r2SCAN+rVV10 gives the reaction SiCl4(g) → SiCl3* + Cl* (dissociative adsorption) at two bonded surface atoms (bare Si and bare Si) on otherwise hydrogen-covered silicon (110) surface (slab model with a 1.25 nm² lateral cell) (remark: this method missed its lab check on barriers) an activation energy with respect to the adsorbed reactant of 0.38 eV, a saddle-point energy relative to the separated reactants of 0.02 eV, an activation energy of the reverse reaction of 2.28 eV and an overall energy barrier (largest rise from any state to a later one) of 0.38 eV.
HSE06-D3(BJ)//r2SCAN+rVV10 predicts that the reaction OH* + MeSO3H → O3SMe* + H2O (surface group's replacement) on α-cristobalite SiO₂(101) surface with a single-silanol density of 4.9 nm⁻² (slab model with a 1.63 nm² lateral cell) (remark: not checked against measurements) has an activation energy with respect to the adsorbed reactant of 0.95 eV, a saddle-point energy relative to the separated reactants of -0.14 eV and an E_a,rev (from adsorbed products) of 0.77 eV.
r2SCAN+rVV10 predicts that the reaction N-H* + Ru(dmbd)(CO)3 → N-Ru(CO)3(dmbd·H)* (Ru(dmbd)(CO)3 = tricarbonyl(2,3-dimethylbutadiene)ruthenium) on amorphous Si3N4 with 4.3 NH2 and 4.3 NH per nm² (1.16 nm² cell) (remark: this method missed its lab check on barriers; a lower path may exist; its edge-sharing tetrahedra may be unusually reactive; one patch of a glass that a learned potential made; the slab has a lower form) has an energy barrier with respect to the adsorbed state of 1.93 eV and an E_TS − E(separated reactants) of 1.14 eV.
RPBE//r2SCAN+rVV10 gives the reaction aniline → NHPh* + H* (by N-H scission) on bare Pnma-NiSi(010) (b < a, c) (1.13 nm² of surface per supercell) (remark: r2SCAN+rVV10 missed its lab check on barriers; the slab has a lower form) an energy barrier with respect to the adsorbed state of 0.99 eV and an E_TS − E(separated reactants) of 0.66 eV.
ωB97M-V//r2SCAN+rVV10 gives the reaction (O)2Zr(NMe2)2* + H2O → (O)2Zr(NMe2)(OH)* + HNMe2 (co-reactant's ligand exchange; following O-H* + Zr(NMe2)4 → O-Zr(NMe2)3* + HNMe2 and then O-H* + O-Zr(NMe2)3* → (O)2Zr(NMe2)2* + HNMe2; the grafted Zr is bonded to four O of the surface) on hydroxylated m-ZrO₂(-111), OH_br density = 4.5 nm⁻² (br = bridging) (slab model with a 1.33 nm² lateral cell) (remark: r2SCAN+rVV10 missed its lab check on barriers; a higher saddle may lie on the way; the saddle covers only a later part of the step) an energy barrier measured from the start of the path of 0.30 eV, a saddle-point energy relative to the separated reactants of -1.22 eV, a barrier for the back reaction out of an intermediate of 0.37 eV and an overall reaction barrier, maximum energy rise from any state to a subsequent state, including product desorption of 1.69 eV.
HSE06-D3(BJ)//r2SCAN+rVV10 predicts that the reaction PH3(g) → PH2* + H* (dissociative adsorption) at two neighbouring rebonded atoms at a step's foot (bare Ge and bare Ge) on Si(001)-(2×1):H surface with SB steps of the rebonded type, bare only at the reaction site (slab model with a 4.73 nm² lateral cell) (remark: r2SCAN+rVV10 missed its lab check on barriers) has an activation energy with respect to the adsorbed reactant of 0.26 eV, a saddle-point energy relative to the separated reactants of -0.84 eV and an activation energy of the reverse reaction of 1.27 eV.
RPBE//r2SCAN+rVV10 gives the reaction Al(CH3)3(g) + NH2* → NH(Al(CH3)2)* + CH4(g) (exchange with a surface group; the two bonds swap partners) at a surface Ga atom on GaN(0001) surface with spectator H adatoms away from the reaction site (three-quarters of the surface atoms H-terminated, an adjacent Ga among them, A = 1.05 nm² per cell) (remark: not checked against measurements; other bonds change too; the surface rearranged as it relaxed) an energy barrier measured from the start of the path of 1.87 eV, a saddle-point energy relative to the separated reactants of 0.71 eV and an E_a,rev (from adsorbed products) of 1.59 eV.
ωB97M-V//r2SCAN+rVV10 gives the reaction Si(nBu)(OH)3 → Si(nBu)(OH)2* + OH* (Si(nBu)(OH)3 = butyltrihydroxysilane) on a-HfO₂ (6.7 OH/nm²) (1.19 nm² of surface per supercell) (remark: r2SCAN+rVV10 missed its lab check on barriers; one patch of a glass that a learned potential made; other bonds change too) an energy barrier with respect to the adsorbed state of 0.77 eV and an E_TS − E(separated reactants) of -1.20 eV.
r2SCAN on r2SCAN+rVV10 geometries predicts that the reaction Si-O + HF → Si-F + H-O of one molecule with one Si-O bond in borophosphosilicate glass with a 3:2:14 molar ratio of boron to phosphorus to silicon (model composition Si₂₈B₆P₄O₇₅) (via the lowest-energy TS located among the bonds studied) (remark: barely checked against measurements; the glass is a bond-switching model; probably about 0.2 eV too low, to judge by coupled cluster on molecules) has an activation energy relative to the molecule's lowest-energy state next to the bond of 0.89 eV.
RPBE//r2SCAN+rVV10 gives the reaction imidazole → C3H3N2* + H* (by C-H scission) on bare tungsten(110) (1.13 nm² of surface per supercell) (remark: r2SCAN+rVV10 missed its lab check on barriers; a lower path may exist) an energy barrier with respect to the adsorbed state of 1.06 eV and an E_TS − E(separated reactants) of 0.02 eV.
HSE06-D3(BJ)//r2SCAN+rVV10 predicts that the ligand transfer F* + HCl → Cl* + HF, which hands Cl to the added Al atom (originally bonded to 5 F) on α-AlF3(01-12) with one added AlF3 unit (1.92 nm² cell) (remark: r2SCAN+rVV10 missed its lab check on barriers; a higher saddle may lie on the way; the barrier may be largely the molecule's release from another site) has a reaction barrier with respect to the adsorbed reactant of 1.57 eV, a transition-state energy vs. reactants at infinite separation of 0.61 eV and a reverse activation barrier relative to the adsorbed products of 0.58 eV.
r2SCAN+rVV10 gives the reaction CH3* + H* → CH4(g) (recombinative desorption) at two bonded surface atoms (Si-CH3 and C-H) on otherwise H-passivated 4H-SiC(11-20) (slab model with a 1.07 nm² lateral cell) (remark: this method missed its lab check on barriers) an activation barrier of 3.46 eV and an E_a,rev (from adsorbed products) of 0.90 eV.
rev-vdW-DF2//r2SCAN+rVV10 predicts that the etch step *Al + *Cl → AlCl(g) (the Al is an adatom, and takes Cl from the terrace) on NiAl(110) with 1.1 Cl per nm² on its terrace (periodic surface cell, 0.92 nm² in area) (remark: not checked against measurements; a higher saddle may lie on the way) has an activation barrier of 0.02 eV, a reverse activation barrier relative to the adsorbed products of 1.16 eV and an overall activation energy with desorption included, taken as the largest climb from any state to a later one of 2.31 eV.
r2SCAN+rVV10 gives the reaction PhNMe2 → C8H10N* + H* (by C-H scission; PhNMe2 = N,N-dimethylaniline) on bare molybdenum(110) (1.12 nm² of surface per supercell) (remark: this method missed its lab check on barriers) an energy barrier with respect to the adsorbed state of 0.87 eV and an E_TS − E(separated reactants) of -2.71 eV.
optB88-vdW//r2SCAN+rVV10 predicts that the reaction Ru(chd)(CO)3 → C9H7O3Ru* + H* (by C-H scission, on the surface's metal atoms; Ru(chd)(CO)3 = tricarbonyl(1,3-cyclohexadiene)ruthenium) at a full inhibitor layer of acetylacetone (enol) (bound by Hacac → C5H7O2* + ½ H2; 3.4 per nm²), less one molecule per cell, on TiN(100) (clean surface) (1.78 nm² of surface per supercell) (remark: not checked against measurements; from a constrained structure, not a true saddle; its electronic state is in doubt) has an energy barrier with respect to the adsorbed state of 2.19 eV.
rev-vdW-DF2//r2SCAN+rVV10 predicts that the reaction HfCp(NMe2)3 → Hf(C5H5)(NMe2)2* + NMe2* (HfCp(NMe2)3 = (cyclopentadienyl)tris(dimethylamido)hafnium) on bare ruthenium(0001) (1.01 nm² of surface per supercell) (remark: r2SCAN+rVV10 missed its lab check on barriers; crowded by its periodic images) has an energy barrier with respect to the adsorbed state of 0.94 eV and an E_TS − E(separated reactants) of -1.78 eV.
HSE06-D3(BJ)//r2SCAN+rVV10 gives the reaction O-H* + W(NtBu)2(NMe2)2 → O-W(NtBu)2(NMe2)* + HNMe2 (first ligand exchange) on α-Al₂O₃(0001), hydroxylated, 15.3 bridging OH groups/nm² (slab model with a 1.37 nm² lateral cell) (remark: r2SCAN+rVV10 missed its lab check on barriers; a lower path may exist) an activation energy with respect to the adsorbed reactant of 0.78 eV and a saddle-point energy relative to the separated reactants of -0.37 eV.
RPBE//r2SCAN+rVV10 gives the reaction Ga (adatom) + In (top layer) → Ga (top layer) + In (adatom) (an adatom's exchange into the top layer) on clean InN(10-10) (1.61 nm² cell) (remark: not checked against measurements) an activation barrier of 1.16 eV and an activation energy of the reverse reaction of 2.20 eV.
RPBE//r2SCAN+rVV10 gives the etch step *ReBr2 + *Br → ReBr3(g) (the Re is an adatom, and takes Br from the terrace) on Br-covered Re(0001) (3.8 Br atoms per nm² on the terrace) (periodic surface cell, 1.05 nm² in area) (remark: not checked against measurements; other bonds change too) an activation barrier of 0.95 eV and a reverse activation barrier relative to the adsorbed products of 0.05 eV.
r2SCAN on r2SCAN+rVV10 geometries predicts that the reaction Si-O + H2O → Si-OH + H-O of one molecule with one Si-O bond in MgSiO₃ in non-crystalline form (via the lowest-energy TS located among the bonds studied) (remark: barely checked against measurements; a learned potential made the glass; probably about 0.2 eV too low, to judge by coupled cluster on molecules; the search is unsure in glasses with a metal; the attacked bond doesn't fully break; includes the molecule's move from another atom, where it may react more easily) has an activation energy relative to the molecule's lowest-energy state next to the bond of 0.48 eV.
HSE06-D3(BJ)//r2SCAN+rVV10 gives the ligand transfer F* + BCl3 → Cl* + BFCl2, which hands Cl to a top Sn atom (originally bonded to 5 O and 1 F) on fluorinated rutile SnO2(110), with 9.3 F per nm² (1.29 nm² cell) (remark: r2SCAN+rVV10 missed its lab check on barriers; its electronic state is in doubt; sensitive to the slab's thickness) a reaction barrier with respect to the adsorbed reactant of 0.65 eV, a transition-state energy vs. reactants at infinite separation of 0.21 eV, a reverse activation barrier relative to the adsorbed products of 1.45 eV and an overall activation energy with desorption included, taken as the largest climb from any state to a later one of 0.65 eV.
HSE06-D3(BJ)//r2SCAN+rVV10 predicts that the reaction C4H12NSi* + H2O → C4H13NOSi + H* at a full inhibitor layer of bis(dimethylamino)dimethylsilane (bound by SiMe2(NMe2)2 + H* → SiC4H12N* + C2H7N; 2.0 per nm²) on a-TiO₂ (4.1 OH/nm²) (1.46 nm² of surface per supercell) (remark: r2SCAN+rVV10 missed its lab check on layers' densities and losses; one patch of a glass that a learned potential made) has an energy barrier with respect to the adsorbed state of 1.13 eV, an E_TS − E(separated reactants) of 0.47 eV, a ΔE_rxn (separated reactants → adsorbed products) of -0.25 eV, a reaction energy to the fully separated products, referenced to the separated reactants of 1.27 eV and a desorption energy of the gaseous by-product of 1.52 eV.
RPBE//r2SCAN+rVV10 predicts that the reaction Ge2H6(g) → GeH3* + GeH3* (dissociative adsorption; the two halves go to the two atoms of one dimer) at whichever two nearby dimer atoms give the lowest path (bare Ge and bare Ge) on clean germanium (001) 2×1 surface under an equibiaxial in-plane strain of +1.5% (slab model with a 2.64 nm² lateral cell) (remark: r2SCAN+rVV10 missed its lab check on barriers; a lower path may exist) has an activation energy with respect to the adsorbed reactant of 0.83 eV, a saddle-point energy relative to the separated reactants of 1.03 eV, an activation energy of the reverse reaction of 2.10 eV and an overall energy barrier (largest rise from any state to a later one) of 1.03 eV.
rev-vdW-DF2//r2SCAN+rVV10 predicts that the etch step SF6(g) → 3 F (each on 2 Ag) + SF3 (near the surface, with no covalent bond to it), where the SF3 is held as a cation (SF6 breaking its S-F bond) on adsorbate-free Ag(111) (periodic surface cell, 1.15 nm² in area) (remark: not checked against measurements; a structure isn't fully relaxed) has a reaction barrier with respect to the adsorbed reactant of 0.20 eV, a transition-state energy vs. reactants at infinite separation of 0.03 eV, an activation energy of the reverse reaction of 1.62 eV and an overall barrier (largest rise from any state to a later one) of 0.20 eV.
HSE06-D3(BJ)//r2SCAN+rVV10 gives the reaction HfI4 → HfI3* + I* (with one of the surface's OH pulled off it and onto the Hf in the product's settled form) on Cu2O(100) with 5.6 bridging OH per nm² (a model of copper's native oxide) (1.43 nm² cell) (remark: r2SCAN+rVV10 missed its lab check on barriers; a lower path may exist; includes a rearrangement of the surface; the saddle covers only part of the step) an energy barrier with respect to the adsorbed state of 0.38 eV.